crystal & system & theory & remark & result \\
\hline
2H-aluminium nitride & V$_\text{Al}$–Zr$_\text{Al}$ center, net charge +1, electron spin 3/2, roughly Cs local symmetry & PBEsol on HSE06 geometries & the ground state is unsure & summed spin population Σρ(Al) 0.07 electrons; summed spin population Σρ(N) 2.93 electrons; summed spin population Σρ(Zr) 0.00 electrons \\
gaseous Ni((CH3)3CNH)(acac) & acac: acetylacetonate & ωB97X-D3(BJ) & - & magnitude of the dipole moment 1.19 D \\
bare (110) face of RuAl & C atom (bonded to 3 H and Si; one of 6 alike) of intact adsorbed SiMe3(NHSiMe3), coverage 1.00 × 10¹⁴ cm⁻² & PBEsol ΔSCF on r2SCAN+rVV10 geometries & not checked against measurements; at best metastable, as a reacted form is lower; the hole is probably overscreened in this small cell; a charge-transfer final state, so the main line may lie higher & core-level C 1s binding-energy shift (relative to C bonded to 3 H and Si in gaseous SiMe3(NHSiMe3), after adding the adsorbate-free surface's work function) 0.07 eV \\
near-interface Ga dangling bond (N3 backbonds) + OH, SiO$_2$ on polar GaN & 0.6 Å deep in GaN, interface 1, Ga-face (0001) GaN/SiO$_2$ & TASK & one site in one model; one charge is only metastable; a lower structure may be missing; the passivant also bonds to other atoms; the same calculation in HSE06 missed its lab check & E$_t$ − E$_v$ (+1/0), GaN -0.61 eV \\